Simulation summary

## SiMe3Cl adsorbed on W(110), with half a layer of O in threefold hollows (2×1), molecular adsorption, coverage 0.88 nm⁻²
r²SCAN+rVV10 results
remark: at best metastable, as a reacted form is lower in r2SCAN+rVV10
min. d(Cl–W), adsorbate Cl to surface W: 2.90 Å
largest change in Si–Cl bond distance upon adsorption: 0.058 Å
largest change in Si–C bond distance upon adsorption: -0.010 Å

## amorphous In-Ga-Zn oxide (In:Ga:Zn = 4:2:3), O atom (bonded to 2 In and 2 Zn; 3.39 Å from the defect) at an O vacancy holding one H (charge +1; as H on metal; the missing O was bonded to 3 In and 1 Zn; nearest metals In at 1.9 Å, Zn at 2.0 Å, In at 2.5 Å, In at 3.1 Å and Zn at 3.5 Å)
r²SCAN results
remark: such values missed their lab check; a learned potential made the glass
electric quadrupole coupling constant C_Q of the O-17 nucleus: -2.13 MHz
EFG asymmetry parameter η: 0.37

## Si(100)-(2×1), with one H on each dimer atom, bis(ethylcyclopentadienyl)ruthenium adsorbed on a full inhibitor layer of butylphosphonic acid (bound by BuPO3H2 + H* → PC4H10O3* + H2; 5.1 per nm²), less one molecule per cell,, 1.18 nm² cell
transition-state theory on r²SCAN+rVV10 results
remark: not checked against measurements; with estimated vibrations
Arrhenius activation energy for molecular desorption (250 °C): 0.65 eV
lg(A/s⁻¹) for desorption of the undissociated molecule, T = 250 °C: 18.2
lg(k_des/s⁻¹), molecular desorption, T = 150 °C: 10.5
lg(k_des/s⁻¹), molecular desorption, T = 250 °C: 12.0
lg(k_des/s⁻¹), molecular desorption, T = 350 °C: 13.0

## the reaction CH3NH* → CH3* + NH* on N/Ti-terminated TiN(100)
harmonic transition-state theory on rev-vdW-DF2 results
remark: this method missed its lab check on barriers
log10 k_f(200 °C) in s⁻¹: -12.0
log10 k_f(300 °C) in s⁻¹: -7.6
log10 k_f(400 °C) in s⁻¹: -4.5
log10 of the backward rate constant in site⁻¹ s⁻¹ at 300 °C and unit coverages: -2.8

## bare (0001)-oriented cobalt surface, ordered monolayer of the sulfonic acid C4H10O3S (R-SO3H → RSO3* + ½ H2, R = butyl), 3.17 molecules/nm², 1 per cell
rev-vdW-DF2 results
remark: this kind of calculation missed its lab check
film thickness from the topmost atom of the uncoated substrate to the topmost atom of the monolayer, ignoring hydrogen: 5.0 Å

## breaking of the Si–N bond by aqueous HF in a Si(OSiH3)(NH2)2-NHSiH3 cluster representing silicon oxynitride, with 3 extra explicit water molecules and 1 M etchant, via an associative route
LC-ωPBE-D3(BJ)/SMD//B3LYP-D4 results
remark: this method missed its lab check; in ωB97M-V/SMD it lies below a neighboring minimum, so is no barrier from that side
Gibbs free energy change at 25 °C from the isolated reactants to the third transition state (transfer of hydrogen): -33.3 kJ/mol

## InGaZnO4 in the amorphous state, In atom (bonded to 5 O; to 6 O without the defect; 2.35 Å from the defect) at an O vacancy (charge 0; the missing O was bonded to 2 In, 1 Ga and 1 Zn; nearest metals In at 2.1 Å, Zn at 2.2 Å, In at 2.3 Å, Ga at 2.4 Å and Zn at 3.3 Å)
HSE06 on r²SCAN geometries results
remark: such values missed their lab check, which had only other elements; a learned potential made the glass
C_Q (e²qQ/h) of ¹¹⁵In: 199 MHz

## C14 Laves phase KAu2 (P63/mmc), r2SCAN structure
r²SCAN results
(ρ₀λ)_a, constant mean free path: 20.0 ×10⁻¹⁶ Ω m²
ρ₀λ product along c (constant mean free path approximation): 20.9 ×10⁻¹⁶ Ω m²
ρ·λ (constant-MFP model, with ρ taken as 3/Tr σ): 20.3 ×10⁻¹⁶ Ω m²

## aqueous cleavage of the Hf-O bond of Hf(OH)3-OTi(OH)3 (a cluster model of doped or mixed HfO2) by HF with H3O⁺, with 3 extra waters treated explicitly, 1 mol L⁻¹ preassembled etchant, metal first coordinates the incoming group
r²SCAN-D4/SMD//B3LYP-D4 results
remark: this method missed its lab check; no saddle was found, so a constrained structure stands in for it; includes the metal's uptake of water; the metal may hold too few waters; forms with a further bridge, which can be much lower, were left out
free energy of the third transition state (Hf-O bond breaking) with respect to the isolated reactants at 25 °C: -53.5 kJ/mol

## polar orthorhombic (Pca21) HfO2 with W on 6.25% of the cation sites and compensating vacancies on 3.12% of the cation sites, stress-free, one quasi-random Hf29W2O64 cell
r²SCAN results
remark: not checked against measurements
mean high-frequency relative permittivity: 4.81

## single Mo adatom at a close-packed step on Mo(110) with Bi in every other edge site
r²SCAN+rVV10 results
remark: this method missed its lab check on barriers; the adatom is metastable, as it's lower once it enters or rearranges the surface; the slab's magnetism may be an artefact; the added element's arrangement is assumed
activation energy for adatom hopping on the upper terrace: 0.574 eV
hop barrier for an adatom attached at the step's foot, moving along the step: 0.762 eV
downhill hopping barrier across the step, from the upper edge: 2.061 eV
Ehrlich–Schwoebel barrier for hopping (step-descent saddle energy minus terrace saddle energy): 2.529 eV
E_a for step descent by exchange (initial state at the upper step edge): 0.416 eV
Schwoebel barrier for exchange at the step edge (descent saddle less terrace saddle): 0.885 eV

## ordered Hf0.5Zr0.5O2 (Pc), N_O center, polar orthorhombic phase, Hf and Zr in alternate (001) planes, charge +2, spin 1/2, on the O site with 2 Hf and 1 Zr at a mean 2.11 Å, about C1 symmetry, nucleus: Hf with 7 O at 2.07 to 2.28 Å, 3.1 Å from the atom with the most spin
HSE06 results
net spin within the atom's Voronoi cell: 0.008 electrons
site-projected net spin of s character (PAW sphere): 0.001 electrons
integrated p spin density inside the atomic PAW sphere: 0.001 electrons
d-projected spin magnetization within the atom's PAW sphere: 0.006 electrons

## gas-phase reaction Al(NEt2)3 + H2O → Al(NEt2)2(OH) + HNEt2
transition-state theory on ωB97M-V//PBE0-D3(BJ) results
remark: not checked against measurements; the saddle lies below the separated products; the reactants first form a complex; the barrier from the reactants' complex may be much higher
log10 of the rate per molecule in s⁻¹ at a co-reactant partial pressure of 100 Pa and 300 °C: 6.5
log10 of the rate per molecule in s⁻¹ at a co-reactant partial pressure of 100 Pa and 400 °C: 5.8

## aqueous Si-O scission with F⁻ as the etching species (SiF3-OSi(OH)F2 cluster for SiO2), with 3 extra explicit water molecules and 1 M etchant, via an associative route
r²SCAN-D4/SMD//B3LYP-D4 results
remark: this method missed its lab check
ΔG(separated reactants → reactant complex) at 25 °C: -1.9 kJ/mol
free energy of intermediate 1 (adduct) at 25 °C with respect to the separated reactants: -47.0 kJ/mol
ΔG(separated reactants → TS2) for Si–F bond formation with transfer of H at 25 °C: -5.7 kJ/mol
relative Gibbs energy of the adduct INT2 (25 °C, separated reactants as zero): -11.9 kJ/mol
Gibbs energy of the third reaction intermediate (adduct) minus the summed Gibbs energies of the individual reactants at 25 °C: -28.4 kJ/mol
product-complex free energy at 25 °C, referenced to the free reactants: -49.4 kJ/mol

## gas-phase dissociative ionization e⁻ + In(MeCp)Me2 → InMe2 + MeCp⁺ + 2 e⁻
PBE0-D3(BJ)//ωB97X-D3(BJ) results
remark: not checked against measurements; a ground state's spin is unsure
0 K thermochemical threshold energy: 10.33 eV

## H abstraction from adsorbed cyclo[CH(SiH2)CHCHCHCH] giving adsorbed cyclo[CH(SiH)CHCHCHCH] and adsorbed H on Ru/Si-terminated CsCl-type RuSi(110)
harmonic transition-state theory on r²SCAN+rVV10//rev-vdW-DF2 results
remark: the same calculation in rev-vdW-DF2 missed its lab check on barriers
log10 k_f(200 °C) in s⁻¹: 8.3
log10 k_f(300 °C) in s⁻¹: 9.2
log10 k_f(400 °C) in s⁻¹: 9.9
log10 of the backward rate constant in site⁻¹ s⁻¹ at 300 °C and unit coverages: 10.2